DFT results

* monoclinic HfO<sub>2</sub>, N interstitial (N<sub>i</sub>), charge +1, C1 symmetry: HSE06 at r2SCAN's lattice bond length N-O (the shortest at the defect) 1.437 Å